Calculated properties

According to r2SCAN molecular dynamics, the recoil ejection of Zr from the surface of monoclinic ZrO2(-111), initially bare, with O replaced by 2 F at 3.0 per nm² (outward normal kick, Zr site with 4 Zr-O and 3 Zr-F bonds to the surface, 1.76 Å down from the uppermost atom, 1.33 nm² surface cell at 0 K) (remark: not checked against measurements; the free atom's calculated spin isn't the real one's) has an estimated outward kinetic energy of the ejected ZrF2O after a recoil of 20.15 eV of 0.19 eV, an estimated outward kinetic energy of the ejected ZrF2O after a recoil of 21.26 eV of 1.20 eV, an estimated outward kinetic energy of the ejected ZrF2O after a recoil of 24.31 eV of 4.27 eV and an estimated outward kinetic energy of the ejected ZrF2O after a recoil of 35.33 eV of 11.67 eV. According to hybrid DFT (HSE06), O_i near the a-Al2O3/a-InGaZnO4 interface (4.1 Å into the amorphous InGaZnO4 from interface 2, bonded to 1 Ga + 1 O + 1 Zn at charge 0, bonded to 1 Al + 2 In + 1 Zn at charge -2) (remark: one site in one model; a metastable level; includes a wider rearrangement of the stack; not converged with the cell's size; its depth differs with its charge; this method missed its lab check) has a thermodynamic charge-state transition energy (-1/-2) measured from the valence band top of amorphous InGaZnO4 of 1.07 eV, an E_c − E(-1/-2), amorphous InGaZnO4 of 1.55 eV, a thermodynamic charge-state transition energy (-1/-2) measured from the valence band top of amorphous Al2O3 of 0.98 eV and an E_c − E(-1/-2), amorphous Al2O3 of 4.45 eV. At the DFT (PBEsol) level, the band of the O-H stretch of weakly hydrogen-bonded OH bonded to two Zn (one mode per cell) at the reacting site after the step O-H* + TiCl4 → O-TiCl3* + HCl on amorphous InGaZnO4 with 6.9 OH/nm² (cell area 1.2 nm²) (remark: not checked against measurements; one small patch, and a learned potential made the glass; the product may have lower forms; rough, from few k-points) shows a sum of the two in-plane components of the infrared intensity per cell of 190 km/mol. At the binary-encounter-Bethe (BEB) theory on G0W0 levels//ωB97X-D3(BJ) level, gaseous CCl2 (name: dichloromethylene) (remark: not checked against measurements) shows an electron ionization (EI) cross-section peak energy of 71 eV. According to DFT (r2SCAN), interstitial H in amorphous In-W oxide (In:W = 5:1) (mean over sites) (remark: a learned potential made the glass; not checked against measurements; in r2SCAN it would probably ionise first at some sites) has a smallest single-jump barrier for metal-bonded H to form a hydroxyl group, charge state -1 of 1.00 eV and a ΔE‡ of the lowest-barrier H hop among metals, defect charge -1 of 0.65 eV. At the HSE06-D3(BJ) level, the band of the antisymmetric C-H stretch of CH3 bonded to Si (6 modes per cell) at the reacting site after the step O-H* + SiMe3(NMe2) → O-SiMe3* + HNMe2 on hydroxylated α-quartz SiO2(10-10) with 7.6 vicinal Si–OH per nm² (cell area 1.3 nm²) (remark: such values missed their lab check in r2SCAN+rVV10; the product may have lower forms) shows a harmonic band position averaged over modes with intensities as weights of 3128 1/cm. According to CCSD(T)//ωB97X-D3(BJ), the gas-phase dissociation FeCp(CO) → FeCp + CO (remark: not checked against measurements; some of this molecule's thresholds have a large triples correction; a ground state's spin is unsure) has a BDE at 0 K of 1.77 eV. According to PBEsol on rescaled r2SCAN geometries, the Al-F pair (Al on Ru's site and F off-centre on a vacant Ru site) in Ru (space group P63/mmc) (96-site supercell) (remark: not checked against measurements; may include binding to the vacancy beside F; the interaction reaches far, so further shells and periodic images may matter; only an order of magnitude, with no vibrational entropy) has an equilibrium log₁₀[c_pair/(c_1 c_2)] in dilute solution at 100 °C (c_1 and c_2 for unpaired atoms, all concentrations per host atom) of 10.7 and an equilibrium log₁₀[c_pair/(c_1 c_2)] in dilute solution at 400 °C (c_1 and c_2 for unpaired atoms, all concentrations per host atom) of 6.2.